1. Zn at the Σ = 5 (210)[001] symmetric tilt grain boundary in bcc W, number of solute atoms per unit GB area = 1.11 nm⁻²: PBEsol (remark: the same calculation in r2SCAN missed its lab check) energy change on moving the solute from its most stable bulk W site to the most stable segregation site (negative if bound) -1.13 eV